Calculated properties

According to LDA, Sr₂Ir in Fm3̄m, #225 has a calculated band gap of 0.00 eV.